Q: What does DFT (PBEsol) give for TiVMoCo (Imm2)?
A: The density of states within about 0.4 eV of the Fermi level is 0.800 states/eV per atom.